{"formula": "Sr3Ir2Zn4", "sg": "C2/m", "xc": "r2SCAN", "stiffness matrix element C44 [GPa]": 24.7, "stiffness matrix element C55 [GPa]": 17.7, "stiffness matrix element C66 [GPa]": 23.0, "stiffness matrix element C15 [GPa]": -2.7, "stiffness matrix element C25 [GPa]": -12.8, "stiffness matrix element C35 [GPa]": 0.9}
{"formula": "Sc₃PdAl₂", "sg": "P4/mmm", "xc": "r2SCAN", "stiffness matrix element C11 [GPa]": 126, "stiffness matrix element C12 [GPa]": 79.2, "stiffness matrix element C13 [GPa]": 75.6, "stiffness matrix element C33 [GPa]": 115, "stiffness matrix element C44 [GPa]": 66.2, "stiffness matrix element C66 [GPa]": 78.0}
{"formula": "Sc₂SnP", "sg": "R3̄m", "xc": "r2SCAN", "stiffness matrix element C11 [GPa]": 133, "stiffness matrix element C12 [GPa]": 44.6, "stiffness matrix element C13 [GPa]": 56.6, "stiffness matrix element C33 [GPa]": 145, "stiffness matrix element C44 [GPa]": 50.3, "stiffness matrix element C14 [GPa]": 17.2}
{"formula": "ZnGeTeO₆", "sg": "P312", "xc": "r2SCAN", "stiffness matrix element C11 [GPa]": 335, "stiffness matrix element C12 [GPa]": 156, "stiffness matrix element C13 [GPa]": 74.5, "stiffness matrix element C33 [GPa]": 192, "stiffness matrix element C44 [GPa]": 44.2, "stiffness matrix element C15 [GPa]": 12.4}
{"formula": "SrMg₃Zn", "sg": "P2₁/m", "xc": "r2SCAN", "remark": "elastically unstable", "stiffness matrix element C46 [GPa]": -6.1}
{"formula": "CoPt3", "sg": "R-3m", "xc": "r2SCAN", "stiffness matrix element C11 [GPa]": 439, "stiffness matrix element C12 [GPa]": 180, "stiffness matrix element C13 [GPa]": 165, "stiffness matrix element C33 [GPa]": 357, "stiffness matrix element C44 [GPa]": 55.1, "stiffness matrix element C14 [GPa]": 14.8}
{"formula": "cubic double perovskite Sr₂CdWO₆", "sg": "Fm3̄m", "xc": "r2SCAN", "stiffness matrix element C11 [GPa]": 249, "stiffness matrix element C12 [GPa]": 86.7, "stiffness matrix element C44 [GPa]": 35.4}
{"formula": "Sr₃AgBiO₆", "sg": "R3̄c", "xc": "r2SCAN", "stiffness matrix element C11 [GPa]": 135, "stiffness matrix element C12 [GPa]": 68.7, "stiffness matrix element C13 [GPa]": 56.2, "stiffness matrix element C33 [GPa]": 193, "stiffness matrix element C44 [GPa]": 42.5, "stiffness matrix element C14 [GPa]": -4.4}
{"formula": "La₂HfRh₄Ge₃", "sg": "P4̄m2", "xc": "r2SCAN", "stiffness matrix element C11 [GPa]": 196, "stiffness matrix element C12 [GPa]": 105, "stiffness matrix element C13 [GPa]": 112, "stiffness matrix element C33 [GPa]": 186, "stiffness matrix element C44 [GPa]": 41.6, "stiffness matrix element C66 [GPa]": 66.4}
{"formula": "ordered La₃BiTe₁.₅Se₀.₅", "sg": "C2/m", "xc": "r²SCAN+rVV10", "stiffness matrix element C44 [GPa]": 65.5, "stiffness matrix element C55 [GPa]": 24.6, "stiffness matrix element C66 [GPa]": 19.7, "stiffness matrix element C15 [GPa]": 20.6, "stiffness matrix element C25 [GPa]": -10.8, "stiffness matrix element C35 [GPa]": -8.8}
{"formula": "La2AgSi", "sg": "Amm2", "xc": "r2SCAN", "stiffness matrix element C11 [GPa]": 93.9, "stiffness matrix element C12 [GPa]": 39.1, "stiffness matrix element C13 [GPa]": 40.0, "stiffness matrix element C22 [GPa]": 92.9, "stiffness matrix element C23 [GPa]": 41.7, "stiffness matrix element C33 [GPa]": 88.5}
{"formula": "huntite-type TbAl₃(BO₃)₄", "xc": "r2SCAN", "stiffness matrix element C11 [GPa]": 417, "stiffness matrix element C12 [GPa]": 214, "stiffness matrix element C13 [GPa]": 100, "stiffness matrix element C33 [GPa]": 274, "stiffness matrix element C44 [GPa]": 75.3, "stiffness matrix element C14 [GPa]": 25.5}
{"formula": "PbLa₃VO₈", "sg": "Cmcm", "xc": "r2SCAN", "stiffness matrix element C11 [GPa]": 189, "stiffness matrix element C12 [GPa]": 51.4, "stiffness matrix element C13 [GPa]": 76.8, "stiffness matrix element C22 [GPa]": 138, "stiffness matrix element C23 [GPa]": 63.7, "stiffness matrix element C33 [GPa]": 178}
{"formula": "C₁₅H₁₆O₂S", "sg": "P1̄", "xc": "r²SCAN+rVV10", "stiffness matrix element C11 [GPa]": 17.1, "stiffness matrix element C12 [GPa]": 6.0, "stiffness matrix element C13 [GPa]": 5.5, "stiffness matrix element C22 [GPa]": 29.6, "stiffness matrix element C23 [GPa]": 6.9, "stiffness matrix element C33 [GPa]": 28.5}
{"formula": "Y₄GePSe₂", "sg": "P2/m", "xc": "r2SCAN", "stiffness matrix element C44 [GPa]": 65.3, "stiffness matrix element C55 [GPa]": 65.0, "stiffness matrix element C66 [GPa]": 54.8, "stiffness matrix element C15 [GPa]": -17.5, "stiffness matrix element C25 [GPa]": 17.5, "stiffness matrix element C35 [GPa]": 0.2}
{"formula": "Y₅Ni₂", "sg": "C2/c", "xc": "r2SCAN", "stiffness matrix element C11 [GPa]": 78.8, "stiffness matrix element C12 [GPa]": 42.6, "stiffness matrix element C13 [GPa]": 34.6, "stiffness matrix element C22 [GPa]": 85.8, "stiffness matrix element C23 [GPa]": 43.2, "stiffness matrix element C33 [GPa]": 90.5}
{"formula": "Zr₄AuC₂", "sg": "Cmcm", "xc": "r2SCAN", "stiffness matrix element C44 [GPa]": 74.2, "stiffness matrix element C55 [GPa]": 102, "stiffness matrix element C66 [GPa]": 120}
{"formula": "MgCoRhSn", "sg": "F-43m", "xc": "r2SCAN", "stiffness matrix element C11 [GPa]": 195, "stiffness matrix element C12 [GPa]": 103, "stiffness matrix element C44 [GPa]": 94.6}
{"formula": "CaNbO₂N", "sg": "Pmc2₁", "xc": "r2SCAN", "stiffness matrix element C11 [GPa]": 329, "stiffness matrix element C12 [GPa]": 94.0, "stiffness matrix element C13 [GPa]": 88.2, "stiffness matrix element C22 [GPa]": 260, "stiffness matrix element C23 [GPa]": 70.6, "stiffness matrix element C33 [GPa]": 225}
{"formula": "V₆WMo₂", "sg": "Fmmm", "xc": "r2SCAN", "stiffness matrix element C11 [GPa]": 372, "stiffness matrix element C12 [GPa]": 148, "stiffness matrix element C13 [GPa]": 162, "stiffness matrix element C22 [GPa]": 336, "stiffness matrix element C23 [GPa]": 191, "stiffness matrix element C33 [GPa]": 314}
{"formula": "Ni₃B", "sg": "P2₁/m", "xc": "r2SCAN", "stiffness matrix element C46 [GPa]": 8.1}
{"formula": "MnCrSb2O8", "sg": "Cmmm", "xc": "r²SCAN+U", "stiffness matrix element C11 [GPa]": 502, "stiffness matrix element C12 [GPa]": 18.1, "stiffness matrix element C13 [GPa]": 145, "stiffness matrix element C22 [GPa]": 313, "stiffness matrix element C23 [GPa]": 123, "stiffness matrix element C33 [GPa]": 480}
{"formula": "LaSnO", "sg": "P4/nmm", "xc": "r2SCAN", "stiffness matrix element C11 [GPa]": 114, "stiffness matrix element C12 [GPa]": 44.5, "stiffness matrix element C13 [GPa]": 43.1, "stiffness matrix element C33 [GPa]": 113, "stiffness matrix element C44 [GPa]": 17.2, "stiffness matrix element C66 [GPa]": 51.6}
{"formula": "normal spinel Mg₂TiO₄", "sg": "Fd3̄m", "xc": "r2SCAN", "stiffness matrix element C11 [GPa]": 263, "stiffness matrix element C12 [GPa]": 119, "stiffness matrix element C44 [GPa]": 102}
{"formula": "C₆H₄BrHgNO₂", "sg": "C2/c", "xc": "r²SCAN+rVV10", "stiffness matrix element C11 [GPa]": 64.3, "stiffness matrix element C12 [GPa]": 21.0, "stiffness matrix element C13 [GPa]": 10.4, "stiffness matrix element C22 [GPa]": 25.8, "stiffness matrix element C23 [GPa]": 8.3, "stiffness matrix element C33 [GPa]": 21.7}
{"formula": "LiPO₃", "sg": "P2₁/c", "xc": "r2SCAN", "stiffness matrix element C11 [GPa]": 91.1, "stiffness matrix element C12 [GPa]": 12.3, "stiffness matrix element C13 [GPa]": 28.0, "stiffness matrix element C22 [GPa]": 80.6, "stiffness matrix element C23 [GPa]": 13.7, "stiffness matrix element C33 [GPa]": 47.6}
{"formula": "Sr₂Mg₆Zn₃", "sg": "P6̄2m", "xc": "r2SCAN", "stiffness matrix element C11 [GPa]": 42.3, "stiffness matrix element C12 [GPa]": 27.0, "stiffness matrix element C13 [GPa]": 33.0, "stiffness matrix element C33 [GPa]": 36.1, "stiffness matrix element C44 [GPa]": 19.1}
{"formula": "GdCd₂", "sg": "P6/mmm", "xc": "r2SCAN", "stiffness matrix element C11 [GPa]": 127, "stiffness matrix element C12 [GPa]": 37.7, "stiffness matrix element C13 [GPa]": 38.6, "stiffness matrix element C33 [GPa]": 64.7, "stiffness matrix element C44 [GPa]": 25.1}
{"formula": "Tl2AgCuSe4", "sg": "I-4", "xc": "r²SCAN+rVV10", "stiffness matrix element C16 [GPa]": -0.6}
{"formula": "Ti2Co3Ni3", "sg": "Pmmm", "xc": "r2SCAN", "stiffness matrix element C44 [GPa]": 148, "stiffness matrix element C55 [GPa]": 146, "stiffness matrix element C66 [GPa]": 160}
{"formula": "AuC₃NH₅Cl", "sg": "P2₁/m", "xc": "r²SCAN+rVV10", "stiffness matrix element C11 [GPa]": 15.7, "stiffness matrix element C12 [GPa]": 7.3, "stiffness matrix element C13 [GPa]": 14.6, "stiffness matrix element C22 [GPa]": 22.9, "stiffness matrix element C23 [GPa]": 5.7, "stiffness matrix element C33 [GPa]": 28.2}
{"formula": "Mg₂NiGa₃", "sg": "Cmcm", "xc": "r2SCAN", "stiffness matrix element C11 [GPa]": 111, "stiffness matrix element C12 [GPa]": 64.5, "stiffness matrix element C13 [GPa]": 63.9, "stiffness matrix element C22 [GPa]": 176, "stiffness matrix element C23 [GPa]": 43.1, "stiffness matrix element C33 [GPa]": 156}